Simulation summary

formula & space group & system & functional & remark & result \\
\hline
C-doped GaAlAs$_{2}$ (P-4m2, 3.12% of As sites substituted, 6.8×10²⁰ cm⁻³) & - & periodically doped ordered alloy, neutral impurities, r2SCAN cell parameters from before doping, excluding SOC & r²SCAN & not checked against measurements & hole–dopant coupling strength (RMS matrix element × cell volume, Δk = 0.55 Å⁻¹, 0.21 eV from the VBM) 53 eV Å³ \\
the reaction Ru(acac)3* → Ru(acac)2* + acac* on Ru(10-15) precovered with 5.9 O per nm² & - & 1.69 nm² cell, acac: acetylacetonate & harmonic transition-state theory on RPBE//rev-vdW-DF2 & the layer rearranges into a higher form than its reference, and a lower one may exist; the search may have missed a lower arrangement of the layer; may be too fast, as any rise to the separated fragments isn't counted; the reactant is unbound in this method, so this means little & log10 of the rate constant of the forward reaction in s⁻¹ at 200 °C 8.1; log10 of the rate constant of the forward reaction in s⁻¹ at 300 °C 9.0; log10 of the rate constant of the forward reaction in s⁻¹ at 400 °C 9.7 \\
Al$_{2}$O$_{3}$(0001) (α phase, clean surface) & - & C atom (bonded to H, C and 2 Co, and to Al of the surface) of intact adsorbed dicobalt hexacarbonyl tert-butylacetylene, coverage 0.73 × 10¹⁴ cm⁻² & PBEsol ΔSCF on r2SCAN+rVV10 geometries & its lab check passed, but had no case like this; a bond of the surface opens & C 1s core ionization energy (relative to the vacuum level of the surface with no adsorbate, calibrated using one experimental peak) 290.38 eV \\
4H-silicon carbide & - & defect pair of a chlorine substitutional on carbon and a gallium substitutional on silicon, 4H polytype, charge +1, spin 1/2, on the hexagonal site of C and the hexagonal site of Si, about Cs symmetry, nucleus: Si with 4 C at 1.88 to 1.90 Å and 1 Si at 2.63 Å, 2.63 Å from the atom with the most spin, mean of 2 alike & r2SCAN on HSE06 geometries & the isotropic part lacks core polarization & ²⁹Si isotropic hf coupling (A$_{xx}$ + A$_{yy}$ + A$_{zz}$)/3 -24.8 MHz; A$_{dip}$(²⁹Si) (A∥ = A$_{iso}$ + 2A_dip) -0.95 MHz \\
Ge & Fd-3m & interstitial Li at the perfect screw dislocation, Burgers vector 1/2⟨110⟩, line along ⟨110⟩, core structure: glide set, reconstructed with a double period, one defect per 16.1 Å of line & HSE06 on r2SCAN geometries & the same calculation in r2SCAN missed its lab check in Si; the clean core has a lower form, which was corrected for; an electronic state is unsure & E$_{b}$ to the dislocation (E$_{b}$ > 0 attractive), E$_{F}$ − E$_{VBM}$ = 0.17 eV 0.40 eV; E$_{b}$ to the dislocation (E$_{b}$ > 0 attractive), E$_{F}$ − E$_{VBM}$ = 0.42 eV 0.40 eV \\
reaction hfac* → CF3CCHC(CF3)O* + O* on Al/Cu-terminated θ-CuAl2(101) & - & hfac: hexafluoroacetylacetonate & rev-vdW-DF2 & further bonds break past the saddle & length of the breaking C-O bond in the transition state 1.84 Å; TS imaginary mode frequency with a frozen slab (absolute value) 440 cm^-1; q$_{ads}$(TS), net Bader charge -3.35 e; zero-point energy contribution to the forward activation barrier -0.07 eV \\
the gas-phase protolysis MoH(NH2)Cp2 + NH3 → Mo(NH2)2Cp2 + H2 & - & - & transition-state theory with Eckart tunneling on PW6B95-D3(BJ)//ωB97X-D3(BJ) & the same calculation in ωB97M-V missed its lab check on rates & log10(k$_{∞}$/cm³ molecule⁻¹ s⁻¹) at 100 °C -40.2; log10(k$_{∞}$/cm³ molecule⁻¹ s⁻¹) at 200 °C -34.6; log10(k$_{∞}$/cm³ molecule⁻¹ s⁻¹) at 300 °C -30.8; log10(k$_{∞}$/cm³ molecule⁻¹ s⁻¹) at 400 °C -28.2 \\
zinc-blende gallium(III) phosphide & - & defect pair of a nitrogen substitutional on phosphorus and a tellurium substitutional on phosphorus, net charge +1 e & r²SCAN & such values missed their lab check, which had only other elements; one k-point can split like atoms by about 0.3 eV & initial-state Ga 2p core-level binding energy shift relative to the pristine crystal for an atom 4.9 Å from the defect center 0.38 eV; ΔE$_{B}$(P 2p) relative to the perfect crystal (initial state, mean of 4 atoms 5.0 Å from the defect centre) 0.21 eV; initial-state P 2p core-level binding energy shift relative to the pristine crystal for an atom 5.7 Å from the defect center 0.19 eV \\
reaction Rh(hfac)* + O* → Rh(CF$_{3}$C(O)CC(CF$_{3}$)O)* + OH* on Rh(100) & - & hfac: hexafluoroacetylacetonate & r2SCAN+rVV10//rev-vdW-DF2 & this method puts whole depositions too far uphill; a bond is so stretched that an adsorbate may be little more than its pieces; a ligand is bound by another atom than usual & reaction energy for separately adsorbed reactants and products -0.26 eV \\
wurtzite beryllia & P6$_{3}$mc & beryllium divacancy, ground-state structure at each charge state q & HSEsol & not checked against measurements & lowest principal value of the force dipole tensor at defect charge q = -2, Fermi level at the top of the valence band (positive when it dilates the crystal) 2.8 eV; middle eigenvalue of the elastic dipole tensor, charge state -2, E$_{F}$ at the valence band maximum (positive for lattice expansion) 11.6 eV; most positive principal value of the elastic dipole tensor for charge state -2, Fermi level pinned at the VBM (positive for an expansive defect) 13.2 eV \\
zinc-blende GaAs & F-43m & Sn on Ga's site next to a vacancy of As, charge 0, atom: Ga with 3 As at 2.48 to 2.70 Å and 1 Ga at 2.78 Å, 2.0 Å from the defect & PBEsol ΔSCF on r2SCAN geometries & such values missed their lab check, which had only other elements; one k-point can split like atoms by about 0.3 eV & Ga 2p core-level shift relative to the perfect crystal -0.24 eV \\
short-circuited Pt(111)/wurtzite Al$_{0.67}$Sc$_{0.33}$N(0001)/Pt(111) capacitor & - & 8 cation planes thick, ordered alloy with zigzag chains of the rarer cation, fcc Pt strained to fit the film, abrupt single-domain model, with Sc in place of all the outermost cations at its top interface, polarized toward the top interface & r2SCAN+rVV10 & not checked against measurements & out-of-plane electric field in the film (negative when opposite to the polarization) 6.3 MV/cm \\